Simulation summary

zinc-blende gallium arsenide (F-43m), native arsenic interstitial, charge 0, spin 1/2, about Cs symmetry, nucleus: As with 4 Ga at 2.43 to 2.48 Å, 4.63 Å from the atom with the most spin, mean of 2 alike
functional: PBEsol on HSE06 geometries
remark: the isotropic part lacks core polarization; in a test radical the isotropic part was over 25% off the all-electron value
isotropic ⁷⁵As hyperfine coupling a: 114 MHz
axial ⁷⁵As hyperfine coupling b (A∥ = a + 2b): 12.0 MHz